DFT results

1. YAsS (Pnma), holes: r²SCAN with spin–orbit coupling (remark: The undoped crystal's own electrons and holes change the coefficient by 10 μV/K or more up to 10¹⁹ per cm³ at 300 K, up to 10¹⁹ at 600 K and up to 10²⁰ at 900 K, and the second set's often at heavier doping and lower temperature too. Those values, of which some even have their sign reversed, hang on the gap, and on giving electrons and holes the same relaxation time. r2SCAN usually makes a gap too narrow. HSE06 gives these bands a gap of 0.09 eV) thermopower S with 1e+18 carriers/cm³ at 600 K -63 μV K⁻¹, thermopower S with 1e+19 carriers/cm³ at 600 K -11 μV K⁻¹, thermopower S with 1e+20 carriers/cm³ at 600 K 68 μV K⁻¹
2. AgPS3 (#12): DFT (r2SCAN) largest phonon frequency in the Brillouin zone 635 cm^-1, highest long-wavelength LO phonon frequency ωLO 635 cm^-1, first moment of the normalized phonon density of states 235 cm^-1, Debye temperature from the mean phonon frequency 451 K, largest gap in the vibrational density of states (VDOS) 71 cm^-1, zero-point energy correction 43.7 meV per atom
3. ordered SbTe0.5S2.5 (#63): r²SCAN+rVV10 atomic volume 29.9 Å3/atom
4. RbSnIO6 (#182), n-type carriers: HSE06 with spin–orbit coupling thermopower S with 1e+18 carriers/cm³ at 300 K -423 μV K⁻¹, thermopower S with 1e+19 carriers/cm³ at 300 K -231 μV K⁻¹, thermopower S with 1e+20 carriers/cm³ at 300 K -80 μV K⁻¹, thermopower S with 1e+21 carriers/cm³ at 300 K -21 μV K⁻¹